Simulation summary

With r2SCAN+rVV10, we obtain for Sc₂HfSe₅ (#12) an atomic volume of 25 Å³/atom.